r2SCAN meta-GGA run on tetragonal CoLaBN (P4/nmm, #129) finished: B_0 = 172 GPa
r²SCAN+rVV10 run on InBi (P63mc) finished: B_0 = 38 GPa
r2SCAN meta-GGA run on Pd2ZrGa (P63/mmc) finished: B_0 = 160 GPa
r2SCAN meta-GGA run on NbCuAuZn (P4mm) finished: B_0 = 158 GPa